{"formula": "Langmuir–Hinshelwood step Al(N(CH₃)₂)3* + TaI₅* → Al(N(CH₃)₂)3I* + TaI₄* on the Al-terminated Al₃Ta(110) slab", "xc": "harmonic transition-state theory on r2SCAN+rVV10//rev-vdW-DF2", "remark": "the same calculation in rev-vdW-DF2 missed its lab check on barriers", "log10(kf/s⁻¹) at 200 °C, per site at unit coverages": -0.4, "log10(kf/s⁻¹) at 300 °C, per site at unit coverages": 2.0, "log10(kf/s⁻¹) at 400 °C, per site at unit coverages": 3.6, "log10 of the reverse rate constant in s⁻¹ at 300 °C, per site at unit coverages": -2.4}
{"formula": "gas-phase dissociation LaCp2⁻ → LaCp + Cp⁻", "xc": "ωB97M-V//ωB97X-D3(BJ)", "remark": "not checked against measurements; a ground state's spin is unsure; spin-contaminated", "ΔE_diss(0 K) [eV]": 2.85}
{"formula": "gas-phase dissociation SeMe(NHMe)⁻ (in loosely held pieces) → SeMe⁻ + NHMe", "xc": "ωB97M-V//ωB97X-D3(BJ)", "remark": "not checked against measurements; the ion is at best metastable", "ΔE_diss(0 K) [eV]": 0.47}
{"formula": "gas-phase reaction SnH3(NiPr2) → SnH4 + iPrN=CMe2", "xc": "PBE0-D3(BJ)", "absolute value of the TS imaginary frequency [1/cm]": 954, "interatomic distance between carbon and hydrogen in the transition state, for the bond that breaks [Å]": 1.818, "interatomic distance between tin and nitrogen in the transition state, for the bond that breaks [Å]": 2.265, "length of the incipient Sn-H bond at the first-order saddle point [Å]": 1.987}